Simulation summary

Within r2SCAN meta-GGA, YVO4 in I41/amd is found to have a formation energy from the elements of -3.29 eV per atom.
Within r2SCAN meta-GGA, the BaBi2O5 (010) surface in Cmcm, #63 (terminated by 3 O over 2 Bi) is found to have a surface energy of 0.57 J/m².
Within r2SCAN+rVV10 with HSE06 band edges, a substitutional F impurity at the Te site in tin telluride in Pnma, #62 (in the growth that favours it most) is found to have a formation energy (E_F = E_g/2) of 1.02 eV.
A self-trapped hole (STH) in thallium formate in Pnna, #52 was studied in r2SCAN meta-GGA, where its stabilisation energy of the self-trapped state equals 0.57 eV, its trap level above the valence band edge equals 1.88 eV, its lattice distortion energy equals 1.31 eV and its migration barrier equals 0.30 eV.